Calculated properties

rev-vdW-DF2//r²SCAN+rVV10 run on α-cristobalite SiO2(101) with 4.9 single silanols per nm², reaction Zn-O-H* + ZnEt2 → Zn-O-ZnEt* + C2H6 (next cycle's ligand exchange; following O-H* + ZnMe2 → O-ZnMe* + CH4 and then O-ZnMe* + H2O → O-Zn(OH)* + CH4; the grafted Zn is bonded to one O and one OH of the surface), 1.63 nm² cell (remark: r2SCAN+rVV10 missed its lab check on barriers; a barrierless path may exist; the reference surface relaxed to a lower form) finished: activation barrier (from the adsorbed state) = 1.08 eV, transition-state energy (relative to the separated reactants) = 0.51 eV, reverse barrier (from the adsorbed products) = 1.60 eV, overall barrier (largest rise from any state to a later one, desorption included) = 1.08 eV